DFT results

| Crystal | Symmetry | Method | Result |
|---|---|---|---|
| SnBeO3 | R-3c | HSE06 | formation energy per atom -2.1 eV atom⁻¹ |
| PtSrSb | P-6m2 | r2SCAN+rVV10 | density 8.44 g/cc; E_compound − E_competing phases 6 meV atom⁻¹; atomization energy per atom 4.68 eV atom⁻¹; Fermi-level density of states 0.45 per eV per atom |
| CdTl2Se2 | Pmc2_1 | r2SCAN+rVV10 | volume 29 A^3/atom |
| AgLiO | Cmme | r2SCAN | average electron effective mass 1.25 m_e |